Simulation summary

PBEsol predicts that the (100) surface of Cu2MnSiS4 in I-42m (7.9 Å film) has a mean distance to the closest neighbouring atom of 2.164 Å, a z<sub>max</sub> − z<sub>min</sub> of the slab's atomic positions of 8.011 Å and a closest atom–atom distance of 2.072 Å.
r²SCAN predicts that the (11-20) surface of Ta2CN in P-6m2 (8.9 Å film) has a mean distance to the closest neighbouring atom of 2.141 Å, a z<sub>max</sub> − z<sub>min</sub> of the slab's atomic positions of 7.236 Å and a closest atom–atom distance of 2.020 Å.
r²SCAN gives the (100) surface of LaAu<sub>2</sub>GaSi in P4/nmm, tetragonal (film thickness 4.3 Å) a mean distance to the closest neighbouring atom of 2.620 Å, a z<sub>max</sub> − z<sub>min</sub> of the slab's atomic positions of 2.625 Å and a closest atom–atom distance of 2.429 Å.
r²SCAN predicts that the (010) surface of double perovskite MgLa<sub>2</sub>IrO<sub>6</sub> (film thickness 8.4 Å) has a mean distance to the closest neighbouring atom of 2.060 Å, a z<sub>max</sub> − z<sub>min</sub> of the slab's atomic positions of 7.640 Å and a closest atom–atom distance of 1.918 Å.
PBEsol predicts that a (101) film of PtGaSi (about 10 Å thick (on the ordered crystal's own axes), with Sn for the outermost Ga) has a mean distance to the closest neighbouring atom of 2.488 Å, an out-of-plane distance between the outermost atoms of 8.974 Å and a substituent–host NN distance in the slab of 2.709 Å.
r²SCAN predicts that the (110) surface of MgIrAgIn in F-43m (6.8 Å film) has a mean distance to the closest neighbouring atom of 2.737 Å, a z<sub>max</sub> − z<sub>min</sub> of the slab's atomic positions of 4.801 Å and a closest atom–atom distance of 2.639 Å.
r²SCAN+D3(BJ) gives a sheet of Sc2PTe2 in R-3m (3 layers) a mean distance to the closest neighbouring atom of 2.754 Å, an out-of-plane distance between the outermost atoms of 27.00 Å and a mean layer spacing of 10.08 Å.
r²SCAN predicts that the (110) surface of Ta<sub>2</sub>Ru<sub>3</sub> in I4/mmm, tetragonal (film thickness 4.5 Å) has a mean distance to the closest neighbouring atom of 2.497 Å, a z<sub>max</sub> − z<sub>min</sub> of the slab's atomic positions of 2.325 Å and a closest atom–atom distance of 2.467 Å.
PBEsol gives the (010) surface of TaMn<sub>2</sub>Co<sub>3</sub> in Cmmm, orthorhombic (film thickness 18.5 Å) a mean distance to the closest neighbouring atom of 2.453 Å, a z<sub>max</sub> − z<sub>min</sub> of the slab's atomic positions of 16.55 Å and a closest atom–atom distance of 2.325 Å.
PBEsol predicts that the (11-20) surface of CrTiHfN<sub>3</sub> in P3m1, trigonal (film thickness 4.6 Å) (remark: not the ground state) has a mean distance to the closest neighbouring atom of 2.048 Å, a z<sub>max</sub> − z<sub>min</sub> of the slab's atomic positions of 3.079 Å and a closest atom–atom distance of 1.979 Å.
r²SCAN predicts that the (110) surface of MnFe<sub>3</sub>PtNi<sub>3</sub> in P4mm, tetragonal (film thickness 7.3 Å) has a mean distance to the closest neighbouring atom of 2.454 Å, a z<sub>max</sub> − z<sub>min</sub> of the slab's atomic positions of 6.214 Å and a closest atom–atom distance of 2.381 Å.
r²SCAN gives the (010) surface of Sc<sub>6</sub>IrAg<sub>5</sub> in Cmmm, orthorhombic (film thickness 14.3 Å) a mean distance to the closest neighbouring atom of 2.823 Å, a z<sub>max</sub> − z<sub>min</sub> of the slab's atomic positions of 11.91 Å and a closest atom–atom distance of 2.707 Å.
r²SCAN gives the (001) surface of Ag<sub>4</sub>Cu<sub>5</sub> in P-1, triclinic (film thickness 17.5 Å) a mean distance to the closest neighbouring atom of 2.557 Å, a z<sub>max</sub> − z<sub>min</sub> of the slab's atomic positions of 16.70 Å and a closest atom–atom distance of 2.449 Å.
PBEsol predicts that a (100)-oriented film of CaPdAgSi<sub>2</sub> (thickness of about 10 Å, with substitution of the outermost Ag by Cd) has a mean distance to the closest neighbouring atom of 2.551 Å, an out-of-plane distance between the outermost atoms of 9.208 Å and a substituent–host NN distance in the slab of 2.580 Å.
PBEsol gives a (101) film of Sc5Cu4Al (about 13 Å thick ({510} on the underlying cubic axes), with Au for the outermost Cu) a mean distance to the closest neighbouring atom of 2.726 Å, an out-of-plane distance between the outermost atoms of 11.83 Å and a substituent–host NN distance in the slab of 2.711 Å.
r²SCAN gives the (10-10) surface of Ta<sub>2</sub>Fe<sub>3</sub>Ga in P6<sub>3</sub>/mmc, hexagonal (film thickness 8.3 Å) a mean distance to the closest neighbouring atom of 2.503 Å, a z<sub>max</sub> − z<sub>min</sub> of the slab's atomic positions of 7.282 Å and a closest atom–atom distance of 2.226 Å.